Simulation summary

Crystal	Space group	System	Functional	Remark	Result
Zr3SiAs	#63	-	HSE06 hybrid DFT	-	atomic volume 20.7 Å³ per atom
Cd3PrBi2	#164	-	MACE-MPA-0 (machine-learned potential)	-	atomic volume 28.1 Å³ per atom
Ta5CoRu5Pt	#44	[010], [001] shear strain component = +4.5%	HSE06 hybrid DFT	-	density of states N(E) averaged over approximately EF ± 0.4 eV 0.481 states/eV per atom
HgMgS2	R3m	-	PET-OMAD-S (machine-learned potential)	-	elastic constant C44 13.87 GPa; VRH Poisson's ratio 0.377; speed of sound (longitudinal, polycrystalline) 3.920 km/s; polycrystalline transverse sound velocity 1.743 km/s; elastic Debye temperature θD 203.5 K
Cs2NaAlI6	#164	-	r2SCAN meta-GGA	-	directionally averaged hole effective mass (harmonic mean) 1.125 mₑ
FeCo2B	#62	(100) in-plane biaxial strain of -1%	DFT (PBEsol)	-	atomic volume 9.1 Å³ per atom
Pb3Be3S2Se4	#8	uniaxial strain ε = +1.5% along [010]	r2SCAN meta-GGA	-	atomic volume 25.4 Å³ per atom
Pd3Co	#194	-	MACE-MPA-0 (machine-learned potential)	-	atomic volume 14.6 Å³ per atom
FeTe5	Cmmm	-	r2SCAN meta-GGA	-	density of states N(E) averaged over approximately EF ± 0.2 eV 0.298 states/eV per atom; spin polarisation near the Fermi level 18.09 %; highest spin moment of any atom 3.270 μB
Ni2Cu4SnSb7	#6	-	DFT (PBEsol)	-	atomic volume 19.8 Å³ per atom
Mo10B4AsP	#97	-	r2SCAN+D3(BJ)	-	density of states N(E) averaged over approximately EF ± 0.4 eV 0.625 states/eV per atom
LaCoAl6	#123	-	vdW-DF-cx	-	atomic volume 18.6 Å³ per atom
W2VS3Se3	Cm	+1.5% biaxial strain in the (100) plane	r2SCAN+D3(BJ)	-	distance from W to its farthest first-shell neighbor 2.533 angstrom; (100) out-of-plane strain -0.786 %
Ti4Mn3Pd	#123	uniaxial strain ε = +1.6% along [110]	r2SCAN meta-GGA	doubtful	mean lateral strain ε_lat -0.352 %
Sr2VGeO6	Fm-3m	+1.5% shear strain between [001] and [110]	PET-OMat-S (machine-learned potential)	-	energy relative to the unstrained structure 0.936 meV per atom; stress in shear 1.702 GPa
Cu3BiTe4	#215	-	DFT-LDA	-	E_f 0.00 eV per atom
La2PdPtAu2Al4	#38	-	mTASK	doubtful	density of states N(E) averaged over approximately EF ± 0.2 eV 0.490 states/eV per atom
FeCo2Rh	#139	-	HSE06 hybrid DFT	doubtful: the run may have ended in a false, metastable or unconverged electronic or spin state	magnetic moment 2.08 μ_B/atom
ZrS	#129	-	DFT (PBEsol)	-	bulk modulus 139 GPa
NiAg2Mn2O6	#146	-	AM05	doubtful: it includes the strain energy of another functional's geometry	E_f -1.10 eV per atom
MnFe3	#123	-	r2SCAN meta-GGA	-	density of states N(E) averaged over approximately EF ± 0.2 eV 0.596 states/eV per atom; average electron speed at the Fermi level 3.264 10⁵ m/s; spin polarisation near the Fermi level 27.68 %; highest spin moment of any atom 2.548 μB
SrCaRu2O6	#123	-	SevenNet-0 (machine-learned potential)	-	atomic volume 12.4 Å³ per atom
SnGeO4	#65	(100) in-plane biaxial strain of +2.4%	vdW-DF-C09	-	CBM effective mass 0.14 mₑ
BaTiS3	#156	-	DFT (PBEsol)	-	CBM effective mass 0.82 mₑ